Simulation summary

compound	symmetry	system	method	remark	result
(010) BrCsI<sub>5</sub>RbSi surface	Imm2, No. 44	11.9 Å film	MS2	doubtful: it includes the strain energy of another functional's geometry	γ<sub>surf</sub> 0.08 J m⁻²
Cu<sub>2</sub>GaInO<sub>4</sub>	P-3m1, No. 164	substitutional Pb on the Ga site (Pb<sub>Ga</sub>), 1 in 4	SevenNet-0 (machine-learned potential)	-	ΔE<sub>sub</sub> 2.38 eV
CdGe<sub>2</sub>SnTe<sub>2</sub>	R3m, No. 160	ultrathin sheet, 1 layer	PBE+D3(BJ)	doubtful	vacuum work function 5.45 eV
RuPdGeSi	P21	(100) surface, 4.8 Å film	r²SCAN	doubtful: the cells may differ in a second way, such as a distortion that only some of them made, so their differences needn't come from the stated change	electronic density of states near the Fermi level (within about 0.2 eV) 0.302 states/eV per atom
BiSbSe2Te	R3m	-	r2SCAN+D4	-	conduction-band effective mass 0.14 m_0
LaO<sub>9</sub>P<sub>3</sub>	C222<sub>1</sub>, No. 20	neutral O vacancy (V<sub>O</sub>) (site 4 of 5), 26-atom cell	PBEsol+D3(BJ)	-	theoretical largest gap near E<sub>F</sub> 3.867 eV; theoretical HOMO-LUMO gap 3.867 eV
MoS<sub>8</sub>W<sub>3</sub>	Imm2, No. 44	substitutional Re on the W site (Re<sub>W</sub>) (site 1 of 2), 1 in 6	PBE+D3(BJ)	-	a-axis length 3.149 angstrom; length of lattice vector b 24.24 angstrom; c 5.453 angstrom; average distance from the dopant site to its 6 nearest neighbors 2.395 angstrom; per-atom volume change ΔV/V<sub>0</sub> -0.354 %
(001) cubic GaS<sub>8</sub>V<sub>4</sub> surface	-	4.9 Å film	GGA-PBEsol	-	maximum local spin moment 0.740 μB